Simulation summary

We ran PET-OMat-S (machine-learned potential) on a (010)-oriented surface of orthorhombic YB2C (Pbam) (d_slab = 6.8 Å) and found that its surface energy is 2.12 J/m2.